Calculated properties

Crystal & System & Functional & Remark & Result \\
\hline
W(110) (clean surface) & HfCl4 adsorbed on a full inhibitor layer of methanethiol (bound by MeSH → CH3S* + ½ H2; 8.1 per nm²), 1.48 nm² cell & transition-state theory on r2SCAN+rVV10 & not checked against measurements; with estimated vibrations & decadic logarithm of the molecular desorption rate constant in s⁻¹ at 150 °C 12.3 \\
a-SiO2 with an OH site density of 4.1 sites/nm² & tricarbonyl(2,3-dimethylbutadiene)ruthenium adsorbed on a full inhibitor layer of (dimethylamino)trimethylsilane (bound by SiMe3(NMe2) + H* → SiC3H9* + C2H7N; 2.8 per nm²), 1.45 nm² cell & transition-state theory on optB88-vdW//r2SCAN+rVV10 & not checked against measurements; one patch of a glass that a learned potential made; the slab has a lower form; with estimated vibrations & decadic logarithm of the molecular desorption rate constant in s⁻¹ at 150 °C 10.6; decadic logarithm of the molecular desorption rate constant in s⁻¹ at 250 °C 12.1; decadic logarithm of the molecular desorption rate constant in s⁻¹ at 350 °C 13.1 \\
Cu(111) (clean surface) & MoO2Cl2 adsorbed on a full inhibitor layer of butanethiol (bound by BuSH → C4H9S* + ½ H2; 6.1 per nm²), 1.48 nm² cell & transition-state theory on r2SCAN+rVV10 & not checked against measurements; with estimated vibrations & decadic logarithm of the molecular desorption rate constant in s⁻¹ at 250 °C 12.5 \\
bare Ru(0001) & HfCl4 adsorbed on a full inhibitor layer of butanethiol (bound by BuSH → C4H9S* + ½ H2; 5.7 per nm²), less one molecule per cell,, 1.57 nm² cell & transition-state theory on r2SCAN+rVV10 & not checked against measurements; with estimated vibrations & decadic logarithm of the molecular desorption rate constant in s⁻¹ at 150 °C 12.7 \\
a-Si3N4 with an areal density of 4.3 per nm² for NH2 and 4.3 per nm² for NH & tricarbonyl(trimethylenemethane)ruthenium adsorbed on a full inhibitor layer of trichloro(propyl)silane (bound by Si(nPr)Cl3 + H* → SiC3H7Cl2* + HCl; 2.6 per nm²), 1.16 nm² cell & transition-state theory on rev-vdW-DF2//r2SCAN+rVV10 & not checked against measurements; one patch of a glass that a learned potential made; the slab has a lower form; with estimated vibrations & decadic logarithm of the molecular desorption rate constant in s⁻¹ at 150 °C 12.3 \\
a-Ta2O5 with an OH site density of 4.7 sites/nm² & MoO2Cl2 adsorbed on a full inhibitor layer of butylphosphonic acid (bound by BuPO3H2 + OH* → PC4H10O3* + H2O; 4.7 per nm²), 1.27 nm² cell & transition-state theory on optB88-vdW//r2SCAN+rVV10 & not checked against measurements; one patch of a glass that a learned potential made; the slab has a lower form; with estimated vibrations & decadic logarithm of the molecular desorption rate constant in s⁻¹ at 250 °C 11.8; decadic logarithm of the molecular desorption rate constant in s⁻¹ at 400 °C 12.8 \\
a-Al2O3 with an OH site density of 7.2 sites/nm² & tetrakis(dimethylamido)molybdenum adsorbed on a full inhibitor layer of aniline (bound by aniline + OH* → C6H6N* + H2O; 4.5 per nm²), less one molecule per cell,, 1.11 nm² cell & transition-state theory on r2SCAN+rVV10 & not checked against measurements; one patch of a glass that a learned potential made; the slab has a lower form; with estimated vibrations & decadic logarithm of the molecular desorption rate constant in s⁻¹ at 150 °C 11.8 \\
Mo(110) (clean surface) & tetrakis(dimethylamido)molybdenum adsorbed on a full inhibitor layer of aniline (bound by aniline → C6H6N* + ½ H2; 2.6 per nm²), 1.54 nm² cell & transition-state theory on rev-vdW-DF2//r2SCAN+rVV10 & not checked against measurements; with estimated vibrations & decadic logarithm of the molecular desorption rate constant in s⁻¹ at 150 °C 12.0 \\